Calculated properties

compound; case; theory; remark; activation barrier (from the adsorbed state) [eV]; transition-state energy (relative to the separated reactants) [eV]
adsorbate-free Si(100) with p(2×2) dimer buckling; reaction Si2H6 → SiH2(SiH3)* + H*, cell footprint 1.18 nm²; HSE06-D3(BJ)//r2SCAN+rVV10; "r2SCAN+rVV10 missed its lab check on barriers; a lower path may exist"; 0.22; -0.62